Calculated properties

compound	symmetry	method	result	measured
silica	Cc	DFT (r2SCAN)	elastic constant (C44) 26.6 GPa; elastic constant (C55) 35.3 GPa; elastic constant (C66) 15.7 GPa; elastic constant (C15) -1.8 GPa; elastic constant (C25) -23.1 GPa; elastic constant (C35) -1.6 GPa	-
Sr3AlSbO7	I4mm	DFT (r2SCAN)	elastic constant (C11) 278 GPa; elastic constant (C12) 74.9 GPa; elastic constant (C13) 79.9 GPa; elastic constant (C33) 131 GPa; elastic constant (C44) 76.3 GPa; elastic constant (C66) 104 GPa	-
rubidium tetraperoxotantalate	I-42m	DFT (r2SCAN)	elastic constant (C11) 78.1 GPa; elastic constant (C12) 25.5 GPa; elastic constant (C13) 16.0 GPa; elastic constant (C33) 48.7 GPa; elastic constant (C44) 10.9 GPa; elastic constant (C66) 13.3 GPa	-
LiNb3O8	Cm	DFT (r2SCAN)	elastic constant (C11) 216 GPa; elastic constant (C12) 113 GPa; elastic constant (C13) 51.6 GPa; elastic constant (C22) 303 GPa; elastic constant (C23) 57.2 GPa; elastic constant (C33) 197 GPa	-
Ca4SbPO	I4mm	DFT (r2SCAN)	elastic constant (C11) 120 GPa; elastic constant (C12) 29.8 GPa; elastic constant (C13) 27.6 GPa; elastic constant (C33) 95.8 GPa; elastic constant (C44) 37.1 GPa; elastic constant (C66) 43.6 GPa	-
Ag2ZnSnTeS3	Cm	r2SCAN+rVV10 and r2SCAN	elastic constant (C46) -0.8 GPa	-
BeSiAsP	I212121	DFT (r2SCAN)	elastic constant (C11) 162 GPa; elastic constant (C12) 55.7 GPa; elastic constant (C13) 57.5 GPa; elastic constant (C22) 159 GPa; elastic constant (C23) 56.7 GPa; elastic constant (C33) 163 GPa	-
CoTiV4O12	C2	r2SCAN+U and HSE06	elastic constant (C46) -3.3 GPa	-
Ba2NbO(PO4)2F	P2_1	DFT (r2SCAN)	elastic constant (C46) -1.0 GPa	-
YInGeS4	P2_1	r2SCAN+rVV10 and r2SCAN	elastic constant (C46) 1.2 GPa	-
Cu2HgSiSeS3	Cm	DFT (r2SCAN)	elastic constant (C46) -0.5 GPa	-
SrCaZnP2	Cmc2_1	DFT (r2SCAN)	elastic constant (C11) 137 GPa; elastic constant (C12) 29.0 GPa; elastic constant (C13) 22.6 GPa; elastic constant (C22) 57.1 GPa; elastic constant (C23) 31.0 GPa; elastic constant (C33) 69.9 GPa	-
Ga2AlCrO6	R3	r2SCAN+U and HSE06	elastic constant (C11) 427 GPa; elastic constant (C12) 174 GPa; elastic constant (C13) 143 GPa; elastic constant (C33) 389 GPa; elastic constant (C44) 116 GPa; elastic constant (C14) 11.2 GPa	-
ZnGe(SO4)3	R3c	DFT (r2SCAN)	elastic constant (C11) 103 GPa; elastic constant (C12) 28.5 GPa; elastic constant (C13) 77.3 GPa; elastic constant (C33) 187 GPa; elastic constant (C44) 56.8 GPa; elastic constant (C14) -14.2 GPa	-
SCBO	I-42m	r2SCAN and HSE06	elastic constant (C11) 242 GPa; elastic constant (C12) 83.4 GPa; elastic constant (C13) 38.8 GPa; elastic constant (C33) 65.8 GPa; elastic constant (C44) 7.4 GPa; elastic constant (C66) 94.7 GPa	C11 = 258 GPa (tetragonal, low temperature)
gamma-GaSe	R3m	r2SCAN+rVV10 and r2SCAN	elastic constant (C11) 105 GPa; elastic constant (C12) 27.3 GPa; elastic constant (C13) 10.4 GPa; elastic constant (C33) 32.2 GPa; elastic constant (C44) 9.6 GPa; elastic constant (C14) 2.7 GPa	-
ordered W0.875Mo0.125Se2	P-6m2	r2SCAN+rVV10 and r2SCAN	elastic constant (C11) 201 GPa; elastic constant (C12) 42.8 GPa; elastic constant (C13) 11.0 GPa; elastic constant (C33) 48.3 GPa; elastic constant (C44) 16.1 GPa	-
ordered In0.5Al0.5N	Pna2_1	DFT (r2SCAN)	elastic constant (C44) 82.6 GPa; elastic constant (C55) 78.1 GPa; elastic constant (C66) 93.0 GPa	-
Rb2HgSnTe4	I-42m	r2SCAN+rVV10 and r2SCAN	elastic constant (C11) 33.7 GPa; elastic constant (C12) 12.8 GPa; elastic constant (C13) 10.3 GPa; elastic constant (C33) 48.1 GPa; elastic constant (C44) 10.8 GPa; elastic constant (C66) 11.2 GPa	-
SrCu2GeSe4	Ama2	DFT (r2SCAN)	elastic constant (C11) 95.7 GPa; elastic constant (C12) 31.5 GPa; elastic constant (C13) 32.8 GPa; elastic constant (C22) 69.7 GPa; elastic constant (C23) 18.9 GPa; elastic constant (C33) 97.0 GPa	-
Ca(VO)2(PO4)2	Fdd2	r2SCAN+U and HSE06	elastic constant (C44) 69.1 GPa; elastic constant (C55) 99.4 GPa; elastic constant (C66) 79.5 GPa	-
Mg4SiS6	Cc	DFT (r2SCAN)	elastic constant (C46) 0.8 GPa	-
SrTiTeO6	P312	DFT (r2SCAN)	elastic constant (C11) 232 GPa; elastic constant (C12) 114 GPa; elastic constant (C13) 55.0 GPa; elastic constant (C33) 111 GPa; elastic constant (C44) 41.5 GPa; elastic constant (C15) -18.4 GPa	-
BaTeS2	Imm2	r2SCAN+rVV10 and r2SCAN	elastic constant (C11) 46.4 GPa; elastic constant (C12) 22.3 GPa; elastic constant (C13) 30.0 GPa; elastic constant (C22) 64.9 GPa; elastic constant (C23) 13.0 GPa; elastic constant (C33) 28.9 GPa	-